## Sn in the Σ5 (001) twist grain boundary of FCC Rh, Γ = 1/0.72 atoms/nm²
r2SCAN meta-GGA results
remark: this method missed its lab check
min E_seg vs. substitutional solute in bulk Rh (E_seg < 0: segregation favored): -0.54 eV